Simulation summary

the [Ta(C₉H₆NO)(OH)₄] species in an aqueous medium (distorted octahedral, singlet, ligand bound by 1 phenolic O and 1 ring N; ligand, in any protonation state: 8-hydroxyquinolinate) was studied in ωB97M-V/SMD//B3LYP-D4 with no outer waters, where its bond order (Wiberg) between Ta and the ligand phenolic O equals 0.63, its Wiberg bond order of the Ta–N(ring) bond equals 0.33, its minimum Ta–OH Wiberg bond order equals 0.81 and its maximum Ta–OH Wiberg bond index equals 0.91.